Crystal; Symmetry; System; Functional; Maximum host-atom displacement [Å]
Gd2Cl3; C2/m; neutral Gd_i center, 30 atoms/cell; GGA-PBEsol; 0.452